Computed values

formula	case	method	remark	quadrupole coupling C_Q of ¹⁷O [MHz]
InGaZnO4 in a low-density amorphous state at 5.53 g/cm³	O atom (bonded to 1 In and 2 Ga; 2.95 Å from the defect) at interstitial H (charge -1; as H on metal; nearest metals Ga at 1.6 Å, Zn at 1.7 Å, Ga at 3.1 Å, Ga at 3.1 Å and Ga at 3.1 Å)	LAK on r2SCAN geometries	such values missed their lab check; a learned potential made the glass; usually not the lowest form at this charge	5.48